Calculated properties

r²SCAN + SOC run on WMo3Se8 (P-6m2), conduction-band electrons (remark: The undoped crystal's own electrons and holes change the coefficient by 10 μV/K or more up to 10¹⁸ per cm³ at 900 K, and the second set's often at heavier doping and lower temperature too. Those values hang on the gap, and on giving electrons and holes the same relaxation time. r2SCAN usually makes a gap too narrow) finished: Seebeck coefficient α for a doping density of 1e+18/cm³ at 900 K = -493 μV K⁻¹, Seebeck coefficient α for a doping density of 1e+19/cm³ at 900 K = -545 μV K⁻¹, Seebeck coefficient α for a doping density of 1e+20/cm³ at 900 K = -353 μV K⁻¹, Seebeck coefficient α for a doping density of 1e+21/cm³ at 900 K = -170 μV K⁻¹